| Crystal | Symmetry | System | Theory | Remark | Isotropic ¹⁷⁷Hf hyperfine coupling a [MHz] | Axial ¹⁷⁷Hf hyperfine coupling b (A∥ = a + 2b) [MHz] |
|---|---|---|---|---|---|---|
| monoclinic HfO2 | P21/c | Ca on Hf's site next to W on Hf's site, charge -2, spin 1, about C1 symmetry, nucleus: Hf with 7 O at 2.06 to 2.25 Å, 3.41 Å from the atom with the most spin | DD-PBE0 on HSE06 geometries | hardly checked against measurements for such a metal; the isotropic part lacks core polarization | 7.27 | -0.22 |